With ωB97X-D3(BJ), we obtain for the gas-phase oxidative addition Rh(C2H4)2(acac) + HF ⟶ RhH(C2H4)2F(acac) (acac: acetylacetonate) a q(Rh) (Hirshfeld, reactant 1) of 0.36 e, a r(F-H) for the reacting bond of reactant 2 of 0.93 Å, a Mayer bond order of the second reactant's reacting fluorine–hydrogen bond of 0.97 and a fluorine partial charge in reactant 2 (Hirshfeld scheme) of -0.22 e.
With RPBE ΔSCF on r2SCAN+rVV10 geometries, we obtain for a surface Ta atom (bonded to 3 N, and to Cl of the adsorbate; level with the adsorbate-free surface's top heavy atom; one of 2 alike) beside reacted SiMe3Cl (split into C2H6Si (on Ta), CH3 (on Ta) and Cl (on Ta)) on bare θ-TaN(0001), ending in Ta (adsorption density 1.12 nm⁻²) (remark: its lab check passed, but had no case like this; the surface is metastable, as it has a lower form; other products may be lower) a Ta 4f7/2 CLS relative to the substrate component of -0.68 eV.
With PBEsol on HSE06 geometries, we obtain for the (Mg_Hf + Sc_Hf) complex in baddeleyite-type hafnium oxide (charge 0, spin 1/2, about C1 symmetry, nucleus: Hf with 7 O at 2.03 to 2.30 Å, 2.3 Å from the atom with the most spin) (remark: the isotropic part lacks core polarization) a ¹⁷⁷Hf Fermi contact hyperfine interaction of -4.77 MHz and a ¹⁷⁷Hf anisotropic hyperfine parameter b (A∥ = a + 2b) of 0.77 MHz.
Calculations on the (Sc_Ga + Zn_Ga) complex in wurtzite gallium nitride in P63mc, No. 186 (charge 0, spin 1/2, about Cs symmetry, nucleus: Ga with 4 N at 1.91 to 1.95 Å, 3.82 Å from the atom with the most spin, mean of 2 alike) with HSE06 (remark: the isotropic part lacks core polarization) yield a ⁶⁹Ga principal hyperfine coupling constant (smallest in magnitude) of -15.9 MHz, a ⁶⁹Ga principal hyperfine coupling constant (second largest in magnitude) of -16.0 MHz and a ⁶⁹Ga A-tensor eigenvalue of largest magnitude of -16.8 MHz.
With harmonic transition-state theory on RPBE//rev-vdW-DF2, we obtain for the reaction Ru(chd)(CO)3* → Ru(CO)3* + chd* on Al-terminated RuAl(100) precovered with 16.1 H per nm² (1.61 nm² cell, chd: 1,3-cyclohexadiene) (remark: a lower path may have been missed; only an estimate, as no saddle converged; may be too fast, as any rise to the separated fragments isn't counted) a log10(k_1/s⁻¹), forward step, T = 200 °C of 7.7, a log10(k_1/s⁻¹), forward step, T = 300 °C of 8.9, a log10(k_1/s⁻¹), forward step, T = 400 °C of 9.7 and a log10(reaction probability per collision from the gas) at 300 °C, site blocking by the layer ignored of -11.9.
With PBEsol, we obtain for Ba4Hf3O10 in the Ruddlesden-Popper structure ((001) film at +2% biaxial strain, space group Cmce, the ideal Ruddlesden-Popper cell's axes a ≤ b, single domain at 0 K and fixed strain) (remark: not checked against measurements; functionals give different space groups) an average static permittivity ⟨ε_s⟩ of 57.6, a total (electronic + ionic) out-of-plane dielectric constant of 23.2, an ε_s along a of 74.8, a static permittivity ε_b of 74.8 and a static permittivity parallel to the c axis of 23.2.
With r²SCAN, we obtain for an O atom (bonded to 2 In and 1 Ga at 1.85 to 2.18 Å) in amorphous 1:2:1 indium-gallium-zinc oxide (quenched, defect-free, sample ID 5) (remark: such values missed their lab check; a learned potential made the glass) a ¹⁷O quadrupolar coupling constant C_Q of 2.73 MHz and a quadrupolar asymmetry parameter η_Q of 0.72.
Calculations on CH3CH2CH2N(CH3)CH3 adsorbed on Al/Cu-terminated θ-CuAl2(101) with rev-vdW-DF2 (remark: this method missed its lab check on binding energies) yield a harmonic free energy of adsorption at 10 Pa and 200 °C of 0.20 eV, a harmonic free energy of adsorption at 10 Pa and 300 °C of 0.47 eV and a harmonic free energy of adsorption at 10 Pa and 400 °C of 0.74 eV.
With harmonic transition-state theory on r2SCAN+rVV10//rev-vdW-DF2, we obtain for the formation of CH* and OH* from CHOH* on iridium (111) precovered with CH3C at an areal density of 5.8 × 10¹⁴ cm⁻² (cell cross-section 1.03 nm^2) (remark: the same calculation in rev-vdW-DF2 missed its lab check on clean surfaces' barriers) a log10(k_1/s⁻¹), forward step, T = 200 °C of 7.5, a log10(k_1/s⁻¹), forward step, T = 300 °C of 8.5, a log10(k_1/s⁻¹), forward step, T = 400 °C of 9.2 and a log10 of the site-normalized backward rate constant in s⁻¹ at unit coverages, 300 °C of 4.8.
With HSE06, we obtain for interstitial O near the HfO2/Ge(001) interface (1.1 Å into the Ge from interface 1, the upper (001) face of Ge against HfO2, bonded to 2 Ge at charge +2, bonded to 1 Ge + 1 Hf at charge -2) (remark: one site in one model; one charge is only metastable; includes a wider rearrangement of the stack; not converged with the cell's size; this method missed its lab check) an ε(+2/+1) − E_VBM, Ge of 0.77 eV, a depth of the (+2/+1) transition level below the Ge conduction band edge of -0.11 eV, a trap energy E_T − E_V for the +2/+1 transition, with respect to the a-HfO2 valence band of 2.65 eV and a separation between the amorphous HfO2 conduction-band edge and the +2/+1 trap level, E_C − E_t of 2.91 eV.
Calculations on the (Bi_Ge + P_Ge) complex in diamond-cubic germanium in Fd-3m, No. 227 (at the measured lattice, charge +1, spin 1/2, about Cs symmetry, nucleus: Ge with 4 Ge at 2.43 to 2.44 Å, 3.76 Å from the atom with the most spin, mean of 2 alike) with HSE06 (remark: this charge is never the stable one; rough, as it's sensitive to the k-mesh; the isotropic part lacks core polarization) yield a ⁷³Ge principal hyperfine coupling constant of smallest magnitude of -9.52 MHz, a ⁷³Ge A-tensor principal component (second largest in magnitude) of -9.88 MHz and a ⁷³Ge A-tensor eigenvalue of largest magnitude of -10.5 MHz.
With HSE06 at r2SCAN's lattice, we obtain for the (B_Al + V_N) complex in wurtzite aluminum nitride (Cs geometry, charge q = 0) an average B–N bond length over 3 bonds to the defect B of 1.616 Å.
With r2SCAN ΔSCF on r2SCAN+rVV10 geometries, we obtain for a C atom (bonded to O and 2 C; one of 2 alike) of intact adsorbed acetylacetone (enol) on amorphous Al2O3 with 7.2 OH groups/nm² (adsorption density 0.90 nm⁻²) (remark: not checked against measurements; one small patch, and a learned potential made the glass; the surface is metastable, as it has a lower form; less sure, as electrons probably drifted into a level that the hole pulls down) a core-electron binding-energy shift of C 1s relative to C bonded to O and 2 C in Hacac vapour, C–O 1.25 Å, C–C 1.43 to 1.50 Å of 0.22 eV and a final-state (screening) part of the C 1s shift (relative to C bonded to O and 2 C in gaseous Hacac, C-O 1.25 Å, C-C 1.43 to 1.50 Å) of -1.08 eV.
Calculations on a Si atom (in SiH2; bonded to 2 H, and to 3 Ta of the surface) of the adsorbed product of the step SiH2Cl* → SiH2* + Cl* (earlier: SiH2Cl2 dissociates at its bond to Cl) on bare Ta(110) (coverage 0.81 per nm²) with r2SCAN ΔSCF on r2SCAN+rVV10 geometries (remark: not checked against measurements; the product may have lower forms) yield a work-function-corrected Si 2p3/2 BE shift (adsorbate-free surface Φ added) relative to Si coordinated by 2 H and 2 Cl in gas-phase SiH2Cl2 of -5.14 eV, a Si 2p3/2 core-level shift excluding final-state screening (vs. Si coordinated to 2 H and 2 Cl in SiH2Cl2 gas, adsorbate-free substrate work function added) of -1.46 eV and a final-state (screening) part of the Si 2p3/2 shift (relative to Si bonded to 2 H and 2 Cl in gaseous SiH2Cl2, after adding the adsorbate-free surface's work function) of -3.68 eV.
With r2SCAN+rVV10, we obtain for initially bare Ru(0001), after adsorbing 5.3 I per nm² (0.76 nm² cell) (remark: from a provisional projection) an average I-Ru ICOHP for added I at an fcc hollow site bonded to 3 Ru of -1.75 eV and an average I-Ru bond order (ICOBI) for added I at an fcc hollow site bonded to 3 Ru of 0.31.
Calculations on an S atom (bonded to C and S, and to Cu of the surface; one of 2 alike) of intact adsorbed Me2S2 on bare Cu(111) (coverage 1.14 per nm²) with RPBE ΔSCF on r2SCAN+rVV10 geometries (remark: its lab check passed, but had no case like this; at best metastable, as a reacted form is lower) yield a binding energy of the S 2p3/2 photoemission line (zero at the Fermi level, calibrated using one measured line) of 163.47 eV.
With RPBE on r2SCAN+rVV10 geometries, we obtain for a shorted MIM capacitor with a wurtzite Al0.67Sc0.33N(0001) dielectric and Al(111) electrodes (8 cation planes thick, ordered alloy with zigzag chains of the rarer cation, fcc Al strained to fit the film, abrupt single-domain model, polarized from bottom to top, with one N vacancy in the layer of cation plane 4 from the bottom, one per 55 Å², neutral cell) (remark: not checked against measurements; an electrode reconstructed) a vacancy formation energy E_f (N2 reference at 0 K, no correction) of 3.93 eV.
With r²SCAN, we obtain for an O vacancy with one H 2.5 Å away (charge 0; as H on metal; the missing O was bonded to 2 Ga and 1 Zn; the metals nearest to the vacant site are Ga at 1.7 Å, Ga at 1.8 Å, Zn at 2.4 Å, Ga at 2.9 Å and Ga at 3.1 Å) in amorphous Ga-Zn mixed oxide with a molar Ga-to-Zn ratio of 5:1 (remark: not checked against measurements; a learned potential made the glass; this form is never the stable one in HSE06) a root-mean-square width of the entire electron spin resonance spectrum arising from indium, gallium and hydrogen hyperfine interactions of 49.9 mT, a standard deviation of the full EPR spectrum due to In, Ga and H hyperfine splittings excluding the largest-contributing nucleus of 21.1 mT and a normalized participation ratio of the spin density (~170-atom cell) of 0.044.
Calculations on the band of the symmetric C-H stretch of CH3 bonded to C (mixed with the antisymmetric C-H stretch of CH3 bonded to O; 2 modes per cell) at the reacting site after the step Si-H* + Hf(MeCp)2Me(OMe) → Si-Hf(MeCp)2(OMe)* + CH4 on (2×1)-reconstructed Si(100) surface with each dimer atom capped by a single H (supercell cross-section 1.2 nm²) with r2SCAN+rVV10 (remark: not checked against measurements; the product may have lower forms) yield an IR band intensity per simulation cell (electric field along the surface normal) of 30 km/mol.
Calculations on the gas-phase protolysis RuCp2 + PH3 → Ru(PH2)Cp + CpH with PW6B95-D3(BJ)//ωB97X-D3(BJ) (remark: the same calculation in ωB97M-V missed its lab check on transition metals' reaction enthalpies) yield a heat of reaction ΔH at 298 K of 252.1 kJ/mol.
With r2SCAN on HSE06 geometries, we obtain for the point defect Ru_C in carbon in Fd-3m, No. 227 (charge -1, spin 1/2, about C3v symmetry, nucleus: C with 4 C at 1.49 to 1.55 Å, 2.7 Å from the atom with the most spin, mean of 3 alike) a ∫(ρ↑ − ρ↓) dV over the atom's Voronoi cell of 0.017 electrons.
With r²SCAN, we obtain for S diffusion along the Σ9 (114)[1-10] symmetric tilt grain boundary in bcc Mo (remark: this method missed its lab check) an excess energy of S on a substitutional site over the most favorable S configuration there of 0.38 eV, a substitutional sulfur–molybdenum vacancy pair energy relative to the most stable sulfur state there of 1.89 eV and a relative stability of the S interstitial/interstitialcy (energy above the lowest-energy S state there) of 0.00 eV.
Calculations on Si-H bond oxidation by HO2⁻ in water, with the Si(NH2)3-H cluster representing hydrogen-rich nitride or polysilazane (1 M etchant, +3 explicit H2O, multi-step oxidation) with r2SCAN-D4/SMD//B3LYP-D4 (remark: this method missed its lab check) yield a ΔG‡ at 25 °C (maximum rise in G from the reactants or any prior minimum) of 40.7 kJ/mol and a log10 k (Eyring, per bond, k in s⁻¹, 25 °C, 1 M etchant) of 5.7.
Calculations on the (Al_Ag + V_Ag) complex in silver in Fm-3m, No. 225 (at the global minimum of its migration energy profile) with PBEsol (remark: a rival form or path lies close; this method missed its lab check) yield a relaxation volume of -7.4 Å³.